First-principles data

When ZrTiRuN3 (P312) is calculated with HISS, the volume per atom is 10 Å³ per atom. When intermetallic HfPdAgAl (#216) (at 20 GPa) is calculated with HISS+SOC, the volume per atom is 15 Å³ per atom. We ran PBEsol on CuGa3P2Se2 (P-4m2) and found that its volume per atom is 21 Å³ per atom. When NbRuSi (niobium ruthenium silicide) (#187) is calculated with rev-vdW-DF2, the volume per atom is 15 Å³ per atom. We ran rVV10 on TaNb2Se6H3 (#8) and found that its volume per atom is 17 Å³ per atom. When Cu3AsTe4 (#121) is calculated with HSE06, the volume per atom is 27 Å³ per atom. We ran PBEsol on chalcopyrite-type ZnSnSb2 (-3% uniaxial strain along [110]) and found that its volume per atom is 31 Å³ per atom. We ran PET-OMat-S (machine-learned potential) on TlCoCl3 (thallium cobalt chloride) (#194) (-2.4% biaxial strain in the (10-10) plane) and found that its volume per atom is 24 Å³ per atom. We ran PBEsol on HgZn3S4 (mercury zinc sulfide) (#160) and found that its volume per atom is 21 Å³ per atom. We ran HSE06+D3(BJ) on 1T-NbS2 (#164) and found that its volume per atom is 18 Å³ per atom. When Cd3Te2Se (#8) is calculated with PBEsol, the volume per atom is 32 Å³ per atom. When TaWRu (Amm2) is calculated with r2SCAN, the volume per atom is 16 Å³ per atom. We ran r2SCAN on SrCaSc4O8 (strontium calcium scandium oxide) (#216) (+0.75% biaxial strain in the (110) plane) and found that its volume per atom is 14 Å³ per atom. When YInCO (#166) is calculated with SOGGA, the volume per atom is 15 Å³ per atom. We ran HSEsol on intermetallic Ta2MnVPt4 (#65) and found that its volume per atom is 15 Å³ per atom. When half-Heusler ScPdSb (+0.5% biaxial strain in the (001) plane) is calculated with r2SCAN, the volume per atom is 21 Å³ per atom.